Q: What does r2SCAN give for La2MgNi2 [#65]?
A: The absorption cross section per unit volume of a small sphere in water from 400 to 700 nm is 20 μm²/μm³ and the absorption cross section per unit volume of a small sphere in water from 700 to 1350 nm is 5.0 μm²/μm³.

Task: estimate the r2SCAN result for ordered Ba0.25Sr0.75Ag [#229].
Answer: absorption cross section per unit volume of a small sphere in water from 400 to 700 nm 26 μm²/μm³ and absorption cross section per unit volume of a small sphere in water from 700 to 1350 nm 18 μm²/μm³

Task: estimate the r2SCAN result for Hf2Ni2Sb [P4/mbm].
Answer: absorption cross section per unit volume of a small sphere in water from 400 to 700 nm 14 μm²/μm³ and absorption cross section per unit volume of a small sphere in water from 700 to 1350 nm 3.8 μm²/μm³

Q: What does r2SCAN give for YbRuIrGe2 [#119]?
A: The absorption cross section per unit volume of a small sphere in water from 400 to 700 nm is 16 μm²/μm³ and the absorption cross section per unit volume of a small sphere in water from 700 to 1350 nm is 7.6 μm²/μm³.

Q: What does r2SCAN give for Zr6GaSn [#200]?
A: The absorption cross section per unit volume of a small sphere in water from 400 to 700 nm is 17 μm²/μm³ and the absorption cross section per unit volume of a small sphere in water from 700 to 1350 nm is 4.5 μm²/μm³.

Task: estimate the r2SCAN result for Ca2IrPt3Al4 [P-4m2].
Answer: absorption cross section per unit volume of a small sphere in water from 400 to 700 nm 23 μm²/μm³ and absorption cross section per unit volume of a small sphere in water from 700 to 1350 nm 4.7 μm²/μm³

Q: What does r2SCAN give for Ca2ScZn3 [#65]?
A: The absorption cross section per unit volume of a small sphere in water from 400 to 700 nm is 24 μm²/μm³ and the absorption cross section per unit volume of a small sphere in water from 700 to 1350 nm is 7.7 μm²/μm³.

Task: estimate the r2SCAN result for Y3ZrIr4 [P4/mmm].
Answer: absorption cross section per unit volume of a small sphere in water from 400 to 700 nm 20 μm²/μm³ and absorption cross section per unit volume of a small sphere in water from 700 to 1350 nm 5.2 μm²/μm³

Q: What does r2SCAN give for Sc4PdGa3 [#123]?
A: The absorption cross section per unit volume of a small sphere in water from 400 to 700 nm is 16 μm²/μm³ and the absorption cross section per unit volume of a small sphere in water from 700 to 1350 nm is 4.2 μm²/μm³.

Task: estimate the r²SCAN+rVV10 result for BiGaSe [#156].
Answer: absorption cross section per unit volume of a small sphere in water from 400 to 700 nm 16 μm²/μm³ and absorption cross section per unit volume of a small sphere in water from 700 to 1350 nm 14 μm²/μm³

Task: estimate the r2SCAN result for Sc3TiSn2C2 [#156].
Answer: absorption cross section per unit volume of a small sphere in water from 400 to 700 nm 16 μm²/μm³ and absorption cross section per unit volume of a small sphere in water from 700 to 1350 nm 4.7 μm²/μm³

Task: estimate the r²SCAN+rVV10 result for RuBi4 [#125].
Answer: absorption cross section per unit volume of a small sphere in water from 400 to 700 nm 9.0 μm²/μm³ and absorption cross section per unit volume of a small sphere in water from 700 to 1350 nm 4.6 μm²/μm³

Task: estimate the r2SCAN result for Sr2Pd4Ge3As [#115].
Answer: absorption cross section per unit volume of a small sphere in water from 400 to 700 nm 34 μm²/μm³ and absorption cross section per unit volume of a small sphere in water from 700 to 1350 nm 4.2 μm²/μm³

Task: estimate the r2SCAN result for PaPu2Zn6 [#166].
Answer: absorption cross section per unit volume of a small sphere in water from 400 to 700 nm 13 μm²/μm³ and absorption cross section per unit volume of a small sphere in water from 700 to 1350 nm 3.5 μm²/μm³

Task: estimate the r²SCAN+rVV10 result for Ca2La2Sb2N [#139].
Answer: absorption cross section per unit volume of a small sphere in water from 400 to 700 nm 9.8 μm²/μm³ and absorption cross section per unit volume of a small sphere in water from 700 to 1350 nm 6.5 μm²/μm³

Q: What does r2SCAN give for La3Zn4Ge4 [#71]?
A: The absorption cross section per unit volume of a small sphere in water from 400 to 700 nm is 11 μm²/μm³ and the absorption cross section per unit volume of a small sphere in water from 700 to 1350 nm is 5.0 μm²/μm³.